Calculated properties

Within RPBE, a single Mo adatom on Ta(110) with Bi in a quarter of its top layer (remark: not checked against measurements; the search for paths was incomplete; a lower route may have been missed; the adatom is metastable, as it's lower once it enters or rearranges the surface; it may sink or react before it hops; the adatom is partly embedded, or the surface buckles under it; the added element's arrangement is assumed) is found to have an adatom migration barrier for hopping in the most favourable direction of 0.899 eV and an activation energy for adatom exchange with a surface atom of 0.147 eV.